Calculated properties

binary-encounter-Bethe (BEB) theory on Hartree-Fock orbitals with an ωB97M-V threshold run on gaseous BClI, name: chloroiodoboron (remark: not checked against measurements) finished: Maxwell-averaged electron ionisation rate coefficient ⟨σv⟩ at T_e = 2 eV = 4.8e-16 m³/s, Maxwell-averaged electron ionisation rate coefficient ⟨σv⟩ at T_e = 3 eV = 3.2e-15 m³/s, Maxwell-averaged electron ionisation rate coefficient ⟨σv⟩ at T_e = 5 eV = 1.8e-14 m³/s, Maxwell-averaged electron ionisation rate coefficient ⟨σv⟩ at T_e = 10 eV = 8.3e-14 m³/s
binary-encounter-Bethe (BEB) theory on Hartree-Fock orbitals with an ωB97M-V threshold run on gaseous W(OMe), name: methoxotungsten (remark: not checked against measurements; Hartree-Fock's electronic state may differ from DFT's; a ground state's spin is unsure) finished: Maxwell-averaged electron ionisation rate coefficient ⟨σv⟩ at T_e = 2 eV = 9.6e-16 m³/s, Maxwell-averaged electron ionisation rate coefficient ⟨σv⟩ at T_e = 3 eV = 4.9e-15 m³/s, Maxwell-averaged electron ionisation rate coefficient ⟨σv⟩ at T_e = 5 eV = 2.2e-14 m³/s, Maxwell-averaged electron ionisation rate coefficient ⟨σv⟩ at T_e = 10 eV = 8.6e-14 m³/s
binary-encounter-Bethe (BEB) theory on Hartree-Fock orbitals with an ωB97M-V threshold run on gaseous SiCl2(PMe3), name: dichloro(trimethylphosphine)silicon (remark: not checked against measurements) finished: Maxwell-averaged electron ionisation rate coefficient ⟨σv⟩ at T_e = 2 eV = 9.7e-16 m³/s, Maxwell-averaged electron ionisation rate coefficient ⟨σv⟩ at T_e = 3 eV = 6.1e-15 m³/s, Maxwell-averaged electron ionisation rate coefficient ⟨σv⟩ at T_e = 5 eV = 3.4e-14 m³/s, Maxwell-averaged electron ionisation rate coefficient ⟨σv⟩ at T_e = 10 eV = 1.6e-13 m³/s
binary-encounter-Bethe (BEB) theory on Hartree-Fock orbitals with an ωB97M-V threshold run on gaseous BMeF2, name: difluoro(methyl)borane (remark: not checked against measurements) finished: Maxwell-averaged electron ionisation rate coefficient ⟨σv⟩ at T_e = 2 eV = 2.3e-17 m³/s, Maxwell-averaged electron ionisation rate coefficient ⟨σv⟩ at T_e = 3 eV = 3.4e-16 m³/s, Maxwell-averaged electron ionisation rate coefficient ⟨σv⟩ at T_e = 5 eV = 3.6e-15 m³/s, Maxwell-averaged electron ionisation rate coefficient ⟨σv⟩ at T_e = 10 eV = 2.7e-14 m³/s
binary-encounter-Bethe (BEB) theory on Hartree-Fock orbitals with an ωB97M-V threshold run on gaseous MoH, name: molybdenum monohydride (remark: not checked against measurements; Hartree-Fock's electronic state may differ from DFT's) finished: Maxwell-averaged electron ionisation rate coefficient ⟨σv⟩ at T_e = 2 eV = 6.9e-16 m³/s, Maxwell-averaged electron ionisation rate coefficient ⟨σv⟩ at T_e = 3 eV = 3.9e-15 m³/s, Maxwell-averaged electron ionisation rate coefficient ⟨σv⟩ at T_e = 5 eV = 1.8e-14 m³/s, Maxwell-averaged electron ionisation rate coefficient ⟨σv⟩ at T_e = 10 eV = 6.7e-14 m³/s
binary-encounter-Bethe (BEB) theory on Hartree-Fock orbitals with an ωB97M-V threshold run on gaseous CHF2CF2, name: 1,1,2,2-tetrafluoroethyl radical (remark: not checked against measurements) finished: Maxwell-averaged electron ionisation rate coefficient ⟨σv⟩ at T_e = 2 eV = 3.8e-17 m³/s, Maxwell-averaged electron ionisation rate coefficient ⟨σv⟩ at T_e = 3 eV = 3.5e-16 m³/s, Maxwell-averaged electron ionisation rate coefficient ⟨σv⟩ at T_e = 5 eV = 3.2e-15 m³/s, Maxwell-averaged electron ionisation rate coefficient ⟨σv⟩ at T_e = 10 eV = 2.5e-14 m³/s
binary-encounter-Bethe (BEB) theory on Hartree-Fock orbitals with an ωB97M-V threshold run on gaseous ZrClBr, name: bromochlorozirconium (remark: not checked against measurements; its ionization threshold is unsure; Hartree-Fock's electronic state may differ from DFT's) finished: Maxwell-averaged electron ionisation rate coefficient ⟨σv⟩ at T_e = 2 eV = 7e-16 m³/s, Maxwell-averaged electron ionisation rate coefficient ⟨σv⟩ at T_e = 3 eV = 4.4e-15 m³/s, Maxwell-averaged electron ionisation rate coefficient ⟨σv⟩ at T_e = 5 eV = 2.3e-14 m³/s, Maxwell-averaged electron ionisation rate coefficient ⟨σv⟩ at T_e = 10 eV = 1e-13 m³/s
binary-encounter-Bethe (BEB) theory on Hartree-Fock orbitals with an ωB97M-V threshold run on gaseous SiF3(dmp), name: (3-dimethylaminopropyl)trifluorosilane (remark: not checked against measurements) finished: Maxwell-averaged electron ionisation rate coefficient ⟨σv⟩ at T_e = 2 eV = 1.8e-16 m³/s, Maxwell-averaged electron ionisation rate coefficient ⟨σv⟩ at T_e = 3 eV = 1.8e-15 m³/s, Maxwell-averaged electron ionisation rate coefficient ⟨σv⟩ at T_e = 5 eV = 1.5e-14 m³/s, Maxwell-averaged electron ionisation rate coefficient ⟨σv⟩ at T_e = 10 eV = 9.9e-14 m³/s
binary-encounter-Bethe (BEB) theory on Hartree-Fock orbitals with an ωB97M-V threshold run on gaseous AlCl2(OEt), name: dichloro(ethoxo)aluminium (remark: not checked against measurements) finished: Maxwell-averaged electron ionisation rate coefficient ⟨σv⟩ at T_e = 2 eV = 2.1e-16 m³/s, Maxwell-averaged electron ionisation rate coefficient ⟨σv⟩ at T_e = 3 eV = 2.2e-15 m³/s, Maxwell-averaged electron ionisation rate coefficient ⟨σv⟩ at T_e = 5 eV = 1.7e-14 m³/s, Maxwell-averaged electron ionisation rate coefficient ⟨σv⟩ at T_e = 10 eV = 9.7e-14 m³/s
binary-encounter-Bethe (BEB) theory on Hartree-Fock orbitals with an ωB97M-V threshold run on gaseous ZnI, name: zinc monoiodide (remark: not checked against measurements) finished: Maxwell-averaged electron ionisation rate coefficient ⟨σv⟩ at T_e = 2 eV = 6.8e-16 m³/s, Maxwell-averaged electron ionisation rate coefficient ⟨σv⟩ at T_e = 3 eV = 4.3e-15 m³/s, Maxwell-averaged electron ionisation rate coefficient ⟨σv⟩ at T_e = 5 eV = 2.1e-14 m³/s, Maxwell-averaged electron ionisation rate coefficient ⟨σv⟩ at T_e = 10 eV = 8.4e-14 m³/s
binary-encounter-Bethe (BEB) theory on Hartree-Fock orbitals with an ωB97M-V threshold run on gaseous SiH3(iBu), name: isobutylsilane (remark: not checked against measurements) finished: Maxwell-averaged electron ionisation rate coefficient ⟨σv⟩ at T_e = 2 eV = 2.1e-16 m³/s, Maxwell-averaged electron ionisation rate coefficient ⟨σv⟩ at T_e = 3 eV = 2.2e-15 m³/s, Maxwell-averaged electron ionisation rate coefficient ⟨σv⟩ at T_e = 5 eV = 1.7e-14 m³/s, Maxwell-averaged electron ionisation rate coefficient ⟨σv⟩ at T_e = 10 eV = 9.7e-14 m³/s
binary-encounter-Bethe (BEB) theory on Hartree-Fock orbitals with an ωB97M-V threshold run on gaseous Ag(OH), name: hydroxosilver (remark: not checked against measurements; Hartree-Fock's electronic state may differ from DFT's) finished: Maxwell-averaged electron ionisation rate coefficient ⟨σv⟩ at T_e = 2 eV = 2.3e-16 m³/s, Maxwell-averaged electron ionisation rate coefficient ⟨σv⟩ at T_e = 3 eV = 1.7e-15 m³/s, Maxwell-averaged electron ionisation rate coefficient ⟨σv⟩ at T_e = 5 eV = 1e-14 m³/s, Maxwell-averaged electron ionisation rate coefficient ⟨σv⟩ at T_e = 10 eV = 5e-14 m³/s
binary-encounter-Bethe (BEB) theory on Hartree-Fock orbitals with an ωB97M-V threshold run on gaseous SiCpCl2, name: dichloro(cyclopentadienyl)silicon (remark: not checked against measurements) finished: Maxwell-averaged electron ionisation rate coefficient ⟨σv⟩ at T_e = 2 eV = 6.5e-16 m³/s, Maxwell-averaged electron ionisation rate coefficient ⟨σv⟩ at T_e = 3 eV = 4.5e-15 m³/s, Maxwell-averaged electron ionisation rate coefficient ⟨σv⟩ at T_e = 5 eV = 2.7e-14 m³/s, Maxwell-averaged electron ionisation rate coefficient ⟨σv⟩ at T_e = 10 eV = 1.4e-13 m³/s
binary-encounter-Bethe (BEB) theory on Hartree-Fock orbitals with an ωB97M-V threshold run on gaseous Si(NHtBu)2, name: bis(tert-butylamido)silicon (remark: not checked against measurements) finished: Maxwell-averaged electron ionisation rate coefficient ⟨σv⟩ at T_e = 2 eV = 9e-16 m³/s, Maxwell-averaged electron ionisation rate coefficient ⟨σv⟩ at T_e = 3 eV = 6.2e-15 m³/s, Maxwell-averaged electron ionisation rate coefficient ⟨σv⟩ at T_e = 5 eV = 3.8e-14 m³/s, Maxwell-averaged electron ionisation rate coefficient ⟨σv⟩ at T_e = 10 eV = 1.9e-13 m³/s
binary-encounter-Bethe (BEB) theory on Hartree-Fock orbitals with an ωB97M-V threshold run on gaseous RuCp(allyl), name: (allyl)(cyclopentadienyl)ruthenium (remark: not checked against measurements; Hartree-Fock's electronic state may differ from DFT's) finished: Maxwell-averaged electron ionisation rate coefficient ⟨σv⟩ at T_e = 2 eV = 1.4e-15 m³/s, Maxwell-averaged electron ionisation rate coefficient ⟨σv⟩ at T_e = 3 eV = 8e-15 m³/s, Maxwell-averaged electron ionisation rate coefficient ⟨σv⟩ at T_e = 5 eV = 4e-14 m³/s, Maxwell-averaged electron ionisation rate coefficient ⟨σv⟩ at T_e = 10 eV = 1.8e-13 m³/s
binary-encounter-Bethe (BEB) theory on Hartree-Fock orbitals with an ωB97M-V threshold run on gaseous GeH2(py), name: dihydrido(pyridine)germanium (remark: not checked against measurements) finished: Maxwell-averaged electron ionisation rate coefficient ⟨σv⟩ at T_e = 2 eV = 1.3e-15 m³/s, Maxwell-averaged electron ionisation rate coefficient ⟨σv⟩ at T_e = 3 eV = 7e-15 m³/s, Maxwell-averaged electron ionisation rate coefficient ⟨σv⟩ at T_e = 5 eV = 3.3e-14 m³/s, Maxwell-averaged electron ionisation rate coefficient ⟨σv⟩ at T_e = 10 eV = 1.4e-13 m³/s
binary-encounter-Bethe (BEB) theory on Hartree-Fock orbitals with an ωB97M-V threshold run on gaseous TiCl4(CO), name: carbonyltetrachlorotitanium (remark: not checked against measurements; Hartree-Fock's electronic state may differ from DFT's) finished: Maxwell-averaged electron ionisation rate coefficient ⟨σv⟩ at T_e = 2 eV = 2e-16 m³/s, Maxwell-averaged electron ionisation rate coefficient ⟨σv⟩ at T_e = 3 eV = 2.2e-15 m³/s, Maxwell-averaged electron ionisation rate coefficient ⟨σv⟩ at T_e = 5 eV = 1.8e-14 m³/s, Maxwell-averaged electron ionisation rate coefficient ⟨σv⟩ at T_e = 10 eV = 1.1e-13 m³/s
binary-encounter-Bethe (BEB) theory on Hartree-Fock orbitals with an ωB97M-V threshold run on gaseous Ni(CO)3(NCMe), name: (acetonitrile)tricarbonylnickel (remark: not checked against measurements; its ionization threshold is unsure; Hartree-Fock's electronic state may differ from DFT's) finished: Maxwell-averaged electron ionisation rate coefficient ⟨σv⟩ at T_e = 2 eV = 5.7e-16 m³/s, Maxwell-averaged electron ionisation rate coefficient ⟨σv⟩ at T_e = 3 eV = 3.1e-15 m³/s, Maxwell-averaged electron ionisation rate coefficient ⟨σv⟩ at T_e = 5 eV = 1.7e-14 m³/s, Maxwell-averaged electron ionisation rate coefficient ⟨σv⟩ at T_e = 10 eV = 9.4e-14 m³/s
binary-encounter-Bethe (BEB) theory on Hartree-Fock orbitals with an ωB97M-V threshold run on gaseous RuO, name: ruthenium monoxide (remark: not checked against measurements; Hartree-Fock's electronic state may differ from DFT's) finished: Maxwell-averaged electron ionisation rate coefficient ⟨σv⟩ at T_e = 2 eV = 2.8e-16 m³/s, Maxwell-averaged electron ionisation rate coefficient ⟨σv⟩ at T_e = 3 eV = 2e-15 m³/s, Maxwell-averaged electron ionisation rate coefficient ⟨σv⟩ at T_e = 5 eV = 1.1e-14 m³/s, Maxwell-averaged electron ionisation rate coefficient ⟨σv⟩ at T_e = 10 eV = 5.2e-14 m³/s
binary-encounter-Bethe (BEB) theory on Hartree-Fock orbitals with an ωB97M-V threshold run on gaseous MoCp2Me, name: bis(cyclopentadienyl)(methyl)molybdenum (remark: not checked against measurements; Hartree-Fock's electronic state may differ from DFT's) finished: Maxwell-averaged electron ionisation rate coefficient ⟨σv⟩ at T_e = 2 eV = 2e-15 m³/s, Maxwell-averaged electron ionisation rate coefficient ⟨σv⟩ at T_e = 3 eV = 1.1e-14 m³/s, Maxwell-averaged electron ionisation rate coefficient ⟨σv⟩ at T_e = 5 eV = 5.3e-14 m³/s, Maxwell-averaged electron ionisation rate coefficient ⟨σv⟩ at T_e = 10 eV = 2.3e-13 m³/s
binary-encounter-Bethe (BEB) theory on Hartree-Fock orbitals with an ωB97M-V threshold run on gaseous GaCl3(thf), name: trichloro(tetrahydrofuran)gallium (remark: not checked against measurements) finished: Maxwell-averaged electron ionisation rate coefficient ⟨σv⟩ at T_e = 2 eV = 2.9e-16 m³/s, Maxwell-averaged electron ionisation rate coefficient ⟨σv⟩ at T_e = 3 eV = 3e-15 m³/s, Maxwell-averaged electron ionisation rate coefficient ⟨σv⟩ at T_e = 5 eV = 2.4e-14 m³/s, Maxwell-averaged electron ionisation rate coefficient ⟨σv⟩ at T_e = 10 eV = 1.4e-13 m³/s
binary-encounter-Bethe (BEB) theory on Hartree-Fock orbitals with an ωB97M-V threshold run on gaseous GaBr3(NHMe2), name: tribromo(dimethylamine)gallium (remark: not checked against measurements) finished: Maxwell-averaged electron ionisation rate coefficient ⟨σv⟩ at T_e = 2 eV = 5.7e-16 m³/s, Maxwell-averaged electron ionisation rate coefficient ⟨σv⟩ at T_e = 3 eV = 4.9e-15 m³/s, Maxwell-averaged electron ionisation rate coefficient ⟨σv⟩ at T_e = 5 eV = 3.2e-14 m³/s, Maxwell-averaged electron ionisation rate coefficient ⟨σv⟩ at T_e = 10 eV = 1.6e-13 m³/s
binary-encounter-Bethe (BEB) theory on Hartree-Fock orbitals with an ωB97M-V threshold run on gaseous SO2Cl2, name: sulfuryl chloride (remark: not checked against measurements) finished: Maxwell-averaged electron ionisation rate coefficient ⟨σv⟩ at T_e = 2 eV = 7.8e-17 m³/s, Maxwell-averaged electron ionisation rate coefficient ⟨σv⟩ at T_e = 3 eV = 9.5e-16 m³/s, Maxwell-averaged electron ionisation rate coefficient ⟨σv⟩ at T_e = 5 eV = 8.5e-15 m³/s, Maxwell-averaged electron ionisation rate coefficient ⟨σv⟩ at T_e = 10 eV = 5.6e-14 m³/s
binary-encounter-Bethe (BEB) theory on Hartree-Fock orbitals with an ωB97M-V threshold run on gaseous GeEtCl3, name: trichloro(ethyl)germane (remark: not checked against measurements) finished: Maxwell-averaged electron ionisation rate coefficient ⟨σv⟩ at T_e = 2 eV = 2.1e-16 m³/s, Maxwell-averaged electron ionisation rate coefficient ⟨σv⟩ at T_e = 3 eV = 2.3e-15 m³/s, Maxwell-averaged electron ionisation rate coefficient ⟨σv⟩ at T_e = 5 eV = 1.9e-14 m³/s, Maxwell-averaged electron ionisation rate coefficient ⟨σv⟩ at T_e = 10 eV = 1.1e-13 m³/s
binary-encounter-Bethe (BEB) theory on Hartree-Fock orbitals with an ωB97M-V threshold run on gaseous C2F, name: fluoroethynyl radical (remark: not checked against measurements) finished: Maxwell-averaged electron ionisation rate coefficient ⟨σv⟩ at T_e = 2 eV = 5.6e-17 m³/s, Maxwell-averaged electron ionisation rate coefficient ⟨σv⟩ at T_e = 3 eV = 5.7e-16 m³/s, Maxwell-averaged electron ionisation rate coefficient ⟨σv⟩ at T_e = 5 eV = 4.3e-15 m³/s, Maxwell-averaged electron ionisation rate coefficient ⟨σv⟩ at T_e = 10 eV = 2.5e-14 m³/s
binary-encounter-Bethe (BEB) theory on Hartree-Fock orbitals with an ωB97M-V threshold run on gaseous WCl5(NHMe), name: pentachloro(methylamido)tungsten (remark: not checked against measurements; Hartree-Fock's electronic state may differ from DFT's) finished: Maxwell-averaged electron ionisation rate coefficient ⟨σv⟩ at T_e = 2 eV = 3.6e-16 m³/s, Maxwell-averaged electron ionisation rate coefficient ⟨σv⟩ at T_e = 3 eV = 3.6e-15 m³/s, Maxwell-averaged electron ionisation rate coefficient ⟨σv⟩ at T_e = 5 eV = 2.7e-14 m³/s, Maxwell-averaged electron ionisation rate coefficient ⟨σv⟩ at T_e = 10 eV = 1.5e-13 m³/s
binary-encounter-Bethe (BEB) theory on Hartree-Fock orbitals with an ωB97M-V threshold run on gaseous AlH3(AsH3), name: (arsine)trihydridoaluminium (remark: not checked against measurements) finished: Maxwell-averaged electron ionisation rate coefficient ⟨σv⟩ at T_e = 2 eV = 3.6e-16 m³/s, Maxwell-averaged electron ionisation rate coefficient ⟨σv⟩ at T_e = 3 eV = 2.9e-15 m³/s, Maxwell-averaged electron ionisation rate coefficient ⟨σv⟩ at T_e = 5 eV = 1.8e-14 m³/s, Maxwell-averaged electron ionisation rate coefficient ⟨σv⟩ at T_e = 10 eV = 8.3e-14 m³/s
binary-encounter-Bethe (BEB) theory on Hartree-Fock orbitals with an ωB97M-V threshold run on gaseous AsS2, name: arsenic disulfide (remark: not checked against measurements; its ionization threshold is unsure) finished: Maxwell-averaged electron ionisation rate coefficient ⟨σv⟩ at T_e = 2 eV = 4.4e-16 m³/s, Maxwell-averaged electron ionisation rate coefficient ⟨σv⟩ at T_e = 3 eV = 3.3e-15 m³/s, Maxwell-averaged electron ionisation rate coefficient ⟨σv⟩ at T_e = 5 eV = 2e-14 m³/s, Maxwell-averaged electron ionisation rate coefficient ⟨σv⟩ at T_e = 10 eV = 9e-14 m³/s
binary-encounter-Bethe (BEB) theory on Hartree-Fock orbitals with an ωB97M-V threshold run on gaseous SnMe3(iPr), name: isopropyltrimethyltin (remark: not checked against measurements) finished: Maxwell-averaged electron ionisation rate coefficient ⟨σv⟩ at T_e = 2 eV = 5.5e-16 m³/s, Maxwell-averaged electron ionisation rate coefficient ⟨σv⟩ at T_e = 3 eV = 4.3e-15 m³/s, Maxwell-averaged electron ionisation rate coefficient ⟨σv⟩ at T_e = 5 eV = 2.8e-14 m³/s, Maxwell-averaged electron ionisation rate coefficient ⟨σv⟩ at T_e = 10 eV = 1.5e-13 m³/s
binary-encounter-Bethe (BEB) theory on Hartree-Fock orbitals with an ωB97M-V threshold run on gaseous AlFI2, name: fluorodiiodoaluminium (remark: not checked against measurements) finished: Maxwell-averaged electron ionisation rate coefficient ⟨σv⟩ at T_e = 2 eV = 4.9e-16 m³/s, Maxwell-averaged electron ionisation rate coefficient ⟨σv⟩ at T_e = 3 eV = 3.9e-15 m³/s, Maxwell-averaged electron ionisation rate coefficient ⟨σv⟩ at T_e = 5 eV = 2.4e-14 m³/s, Maxwell-averaged electron ionisation rate coefficient ⟨σv⟩ at T_e = 10 eV = 1.1e-13 m³/s
binary-encounter-Bethe (BEB) theory on Hartree-Fock orbitals with an ωB97M-V threshold run on gaseous Co(OMe), name: methoxocobalt (remark: not checked against measurements; its ionization threshold is unsure; Hartree-Fock's electronic state may differ from DFT's; a ground state's spin is unsure; spin-contaminated) finished: Maxwell-averaged electron ionisation rate coefficient ⟨σv⟩ at T_e = 2 eV = 4.9e-16 m³/s, Maxwell-averaged electron ionisation rate coefficient ⟨σv⟩ at T_e = 3 eV = 2.7e-15 m³/s, Maxwell-averaged electron ionisation rate coefficient ⟨σv⟩ at T_e = 5 eV = 1.3e-14 m³/s, Maxwell-averaged electron ionisation rate coefficient ⟨σv⟩ at T_e = 10 eV = 5.7e-14 m³/s
binary-encounter-Bethe (BEB) theory on Hartree-Fock orbitals with an ωB97M-V threshold run on gaseous Mo(CF3)Cl5, name: pentachloro(trifluoromethyl)molybdenum (remark: not checked against measurements; Hartree-Fock's electronic state may differ from DFT's) finished: Maxwell-averaged electron ionisation rate coefficient ⟨σv⟩ at T_e = 2 eV = 2.5e-16 m³/s, Maxwell-averaged electron ionisation rate coefficient ⟨σv⟩ at T_e = 3 eV = 2.6e-15 m³/s, Maxwell-averaged electron ionisation rate coefficient ⟨σv⟩ at T_e = 5 eV = 2.1e-14 m³/s, Maxwell-averaged electron ionisation rate coefficient ⟨σv⟩ at T_e = 10 eV = 1.3e-13 m³/s